| crystal | space group | system | functional | remark | formation enthalpy [eV] |
|---|---|---|---|---|---|
| niobium aluminum antimonide Nb2AlSb3 | P-4m2 | neutral He interstitial (He_i), 24 atoms per supercell, pure elements as reference | OFR2 | doubtful: it includes the strain energy of another functional's geometry | 2.6 |